Computed values

Formula, Symmetry, System, Theory, Result
Sc4GaN5, No. 12, -, GGA-PBE, m_h* (harmonic average over directions) 0.441 m0; modulus of rigidity (Hill average) 128.2 GPa; Hill-averaged Young's modulus 315.9 GPa; ν (Hill average) 0.232; polycrystalline longitudinal sound velocity 8.799 km s⁻¹
Sc2AlN3, No. 139, +3% uniaxial strain along [110], GGA-PBE, energy difference ΔE with respect to the unstrained lattice 8.056 meV per atom; longitudinal stress in uniaxial tension (+) or compression (−) 7.856 GPa
KAg3O2, P-3m1, -, MACE-MPA-0 (machine-learned potential), ΔH_f -0.4 eV per atom
tetragonal ZrOS, -, -, GGA-PBEsol, average electron effective mass 0.40 m0